## TiPtPd2Si4 (space group Pm), neutral Si-on-Pd antisite (11-fold site), 32-atom cell
GGA-PBE results
DOS near E_F (about ±0.4 eV): 0.354 states/eV per atom